Simulation summary

YPd2Al5 [Immm] | r²SCAN | stiffness matrix element C11 169 GPa | stiffness matrix element C12 74.7 GPa | stiffness matrix element C13 61.7 GPa | stiffness matrix element C22 172 GPa | stiffness matrix element C23 92.2 GPa | stiffness matrix element C33 183 GPa